Calculated properties

formula  space group  method  result
Hg₂AuInS₄  I4̄2m, No. 121  r2SCAN+rVV10  average Bader volume per Hg atom 24.9 Å^3; average Bader volume per Au atom 25.8 Å^3; average Bader volume per In atom 19.2 Å^3; average Bader volume per S atom 25.8 Å^3
ordered Mg₀.₇₅Zn₀.₂₅Te  P4̄3m, No. 215  r2SCAN+rVV10  average Bader volume per Mg atom 7.6 Å^3; average Bader volume per Zn atom 17.2 Å^3; average Bader volume per Te atom 54.1 Å^3
Hf2NiPt5  Pbam  r²SCAN  average Bader volume per Hf atom 11.4 Å^3; average Bader volume per Ni atom 11.8 Å^3; average Bader volume per Pt atom 18.0 Å^3
Nb2V2W3  C2/m  r²SCAN  average Bader volume per Nb atom 14.8 Å^3; average Bader volume per V atom 11.8 Å^3; average Bader volume per W atom 19.0 Å^3
SmMoO₄Br  P1̄, No. 2  r²SCAN  average Bader volume per Sm atom 15.7 Å^3; average Bader volume per Mo atom 10.9 Å^3; average Bader volume per O atom 16.3 Å^3; average Bader volume per Br atom 36.7 Å^3
TiCrAg  P4/nmm, No. 129  r²SCAN  average Bader volume per Ti atom 12.2 Å^3; average Bader volume per Cr atom 15.3 Å^3; average Bader volume per Ag atom 19.6 Å^3
C₂₀H₁₆Cd₂N₁₀O₁₆  P1̄, No. 2  r2SCAN+rVV10  average Bader volume per Cd atom 14.7 Å^3; average Bader volume per C atom 8.5 Å^3; average Bader volume per O atom 15.4 Å^3; average Bader volume per N atom 10.5 Å^3; average Bader volume per H atom 4.3 Å^3
C₁₂H₂₈B₁₀Si₂  C2/m, No. 12  r2SCAN+rVV10  average Bader volume per Si atom 4.4 Å^3; average Bader volume per B atom 5.7 Å^3; average Bader volume per C atom 14.6 Å^3; average Bader volume per H atom 8.6 Å^3
YMgPd  P-62m  r²SCAN  average Bader volume per Y atom 17.4 Å^3; average Bader volume per Mg atom 8.2 Å^3; average Bader volume per Pd atom 39.4 Å^3
Na₂CuAuTe₂  P6̄m2, No. 187  r2SCAN+rVV10  average Bader volume per Na atom 9.9 Å^3; average Bader volume per Cu atom 20.5 Å^3; average Bader volume per Au atom 29.6 Å^3; average Bader volume per Te atom 39.2 Å^3
LaAg₂Br₅  C2/c, No. 15  r2SCAN+rVV10  average Bader volume per Ag atom 20.5 Å^3; average Bader volume per La atom 21.7 Å^3; average Bader volume per Br atom 35.9 Å^3
SrIrF₆  C2/m, No. 12  r²SCAN  average Bader volume per Sr atom 16.6 Å^3; average Bader volume per Ir atom 12.4 Å^3; average Bader volume per F atom 12.9 Å^3